When the surface reaction cyclo[CCCH₂CHCHCHCHCH](ads) → cyclo[CCCHCHCHCHCHCH](ads) + H(ads) on IrSi(011) (Si termination, b < a < c setting) is calculated with harmonic transition-state theory on optB88-vdW//rev-vdW-DF2 (remark: the same calculation in rev-vdW-DF2 missed its lab check on barriers; the barrier may be far too high, as the path may not begin at the reactant's lowest pose), the log10 of the forward rate constant in s⁻¹ (200 °C) is -1.9, the log10 of the forward rate constant in s⁻¹ (300 °C) is 0.9, the log10 of the forward rate constant in s⁻¹ (400 °C) is 2.8 and the log10 of the backward rate constant in s⁻¹ (300 °C, per site at unit coverages) is 6.4. We ran PBEsol on r2SCAN+rVV10 geometries on a freestanding (111)-oriented nonpolar Pbcn ZrO₂ thin film with a thickness of 4 cation layers (pristine surface, indexed using lattice parameters 5.0, 5.6 and 5.2 Å) (remark: not checked against measurements) and found that its energy of the crystal that it was cut from relative to the bulk monoclinic (P21/c) phase is 159.5 meV per cation. When an O atom (bonded to 4 Zn at 1.94 to 2.15 Å) in In-Zn-O in the amorphous phase (In:Zn at. ratio 1:5) (non-defective cell, melt-quench realization 1) is calculated with r2SCAN meta-GGA (remark: such values missed their lab check; a learned potential made the glass), the quadrupole coupling C_Q of ¹⁷O is 1.54 MHz and the field-gradient asymmetry η is 0.78. When polar orthorhombic (Pca21) Hf₀.₅Zr₀.₅O₂ with Ti on 3.12% of the cation sites (σ = 0, single SQS configuration, Zr₁₆Hf₁₅TiO₆₄) is calculated with HSE06 hybrid DFT (remark: not checked against measurements), the calculated band gap (counting any defect levels) is 4.80 eV. We ran harmonic transition-state theory on r2SCAN+rVV10//rev-vdW-DF2 on bond cleavage in Ta(NH₃)Cl₂* yielding Ta(NH₃)Cl* + Cl* on ε-TaN(101̄1) terminated by N atoms (remark: the same calculation in rev-vdW-DF2 missed its lab check on barriers) and found that its log10 of the forward rate constant in s⁻¹ (200 °C) is 10.6, its log10 of the forward rate constant in s⁻¹ (300 °C) is 11.1, its log10 of the forward rate constant in s⁻¹ (400 °C) is 11.5 and its log10 of the backward rate constant in s⁻¹ (300 °C, per site at unit coverages) is 7.0. We ran HSE06 on r2SCAN geometries on an In atom (neighbours O at 2.06, 2.10, 2.11, 2.12 and 2.24 Å; nearest metal In at 3.19 Å; 2.28 Å from the defect) at an O vacancy (charge +1; the missing O was bonded to 4 In; nearest metals In at 2.2 Å, In at 2.2 Å, In at 2.3 Å, In at 2.3 Å and Ga at 3.8 Å) in amorphous indium gallium zinc oxide with an atomic ratio of In:Ga:Zn = 3:1:1 (remark: not checked against measurements; a learned potential made the glass; it may ionize in a larger cell; this method's Ga and In couplings were 30 to 70% too small in two measured radicals; the isotropic part lacks core polarization; this form is never the stable one in HSE06) and found that its isotropic ¹¹⁵In hyperfine coupling is 79.8 MHz, its principal ¹¹⁵In hyperfine value (smallest in size) is 75.5 MHz, its principal ¹¹⁵In hyperfine value (middle in size) is 76.5 MHz and its principal ¹¹⁵In hyperfine value (largest in size) is 87.4 MHz. When the reaction O-[C3H9Si]* + InMe3 → O-InMe2* + [C3H9Si]Me (InMe3 = trimethylindium) at a full inhibitor layer of (dimethylamino)trimethylsilane (bound by SiMe3(NMe2) + H* → SiC3H9* + C2H7N; 2.8 per nm²), less one molecule per cell, on a-SiO₂ slab with 4.1 surface OH per nm² (1.45 nm² supercell) is calculated with r2SCAN+rVV10 (remark: not checked against measurements; one patch of a glass that a learned potential made; the slab has a lower form), the transition-state energy (relative to the separated reactants) is 1.41 eV, the activation barrier (from the adsorbed state) is 2.13 eV, the reaction energy (from the separated reactants to the adsorbed products) is -0.48 eV and the reaction energy (from the separated reactants to the separated products) is 0.06 eV. We ran DD-RSH-CAM on substitutional Ti on the Hf site (Ti(Hf)) in HfSiO₄ [I4₁/amd, no. 141] (remark: less sure for a partly filled d or f shell; this method missed its lab check) and found that its transition level above valence band (0/-1) is 4.27 eV, its transition level below conduction band (0/-1) is 4.60 eV, its transition level above valence band (-1/-2) is 7.30 eV and its transition level below conduction band (-1/-2) is 1.57 eV. We ran r2SCAN+rVV10 on rev-vdW-DF2 geometries on one lithium atom on an unsupported 1H-phase NbS₂ monolayer with one sulfur vacancy on the upper side (remark: this method missed its lab check; noisy, as this method makes the sheet falsely magnetic) and found that its binding energy (at its deepest site, against the free atom, positive if bound) is 3.63 eV, its energy relative to the free atom (at the transition state for passing through) is -0.13 eV, its energy relative to an adatom on the pristine sheet (at its deepest site) is 0.03 eV and its energy relative to an adatom on the pristine sheet (at the transition state for passing through) is 3.53 eV. When one He atom in Al₃O₃N (amorphous) (diffusion bottleneck of a single cell, ring with 5 Al, 1 N and 4 O, center 0.96 Å from the nearest atom of the guest-free host, shortest contact d(He–Al) = 2.10 Å) is calculated with PBE0-D3(BJ) on r2SCAN+rVV10 geometries (remark: not checked against measurements; a learned potential made the glass; bonds of the glass change), the barrier to permeation (highest point of the easiest path through the glass, relative to the free gas) is 1.42 eV and the barrier to diffusion (highest point of the easiest path through the glass, relative to the lowest site) is 0.97 eV. We ran CCSD(T)//ωB97X-D3(BJ) on the gas-phase electron–CaH₂ collision process yielding the CaH⁺ fragment ion, a neutral H atom and 2 free electrons (remark: not checked against measurements) and found that its thermochemical threshold energy at 0 K is 8.26 eV. When a T-phase (P42/nmc) Hf₀.₅Zr₀.₅O₂ (100) film with 8 layers of metal ions and vacuum on both sides (hkl relative to a 3.6 Å × 3.6 Å × 5.2 Å cell, alternating Hf and Zr cation planes, each surface covered with 2 H₂O per 37 Å² cell) is calculated with r2SCAN+rVV10 (remark: not checked against measurements), the mean bond length of H2O bound to 1 cation (at the surface) is 2.31 Å and the mean Bader charge of H2O bound to 1 cation (at the surface) is 0.01 e.